DFT results

Y2Ge3N4O3, (100)-cut slab, around 8 Å in thickness, indices relative to the ordered structure's axes, outermost N exchanged for As / LDA / electron affinity 5.12 eV
CsRbLa2O4 (space group P-6m2, #187), (11-20) slab, t_film = 3.7 Å / LDA / electron affinity 1.29 eV
Rb2CuAuCl2Br4 (space group I4/mmm, #139), (100) slab, t_film = 3.7 Å / HISS / electron affinity 4.90 eV
AgCd2GaSe4 (space group I-42m, #121), (100) slab, t_film = 9.0 Å / HSE06 / electron affinity 4.55 eV
Co2Ge3O8 (space group C2/m, #12), (100) slab, t_film = 14.3 Å / HSE06 / electron affinity 2.25 eV
Mg2SeI2 (space group R-3m, #166), freestanding sheet, number of layers: 1 / rMS-RPBEl / electron affinity 3.00 eV
BaGd2PdO5 (space group P4/mbm, #127), (101) slab, t_film = 8.7 Å / HSE03 / electron affinity 2.77 eV
LiSrP (space group P63/mmc, #194), (11-20) slab, t_film = 4.3 Å / rVV10 / electron affinity 2.47 eV
Li4CuNCl2 (space group Immm, #71), (010) slab, t_film = 14.7 Å / HISS / electron affinity 1.31 eV
NaLi4NBr2 (space group R-3m, #166), (11-20) slab, t_film = 3.8 Å / MGGAC / electron affinity 1.40 eV
RhAsS (space group Pca21), (010) surface, 17.3 Å film / PBEsol / electron affinity 4.66 eV
HfSTe (space group P3m1, #156), freestanding sheet, number of layers: 3 / HSE12s / electron affinity 4.63 eV